Task: estimate the r2SCAN result for a Zn atom (neighbours O at 1.93, 1.99 and 2.09 Å; H at 1.68 Å; nearest metal Ga at 3.09 Å; 1.68 Å from the defect) at interstitial H (charge -1; as H on metal; nearest metals Zn at 1.7 Å, Ga at 1.7 Å, Zn at 2.7 Å, Ga at 3.2 Å and Ga at 3.2 Å) in non-crystalline InGaZnO4 (remark: such values missed their lab check; a learned potential made the glass; usually not the lowest form at this charge; the sign means little, as η is near 1).
Answer: ⁶⁷Zn NMR quadrupolar coupling parameter C_Q -15.5 MHz and quadrupole asymmetry parameter η 0.97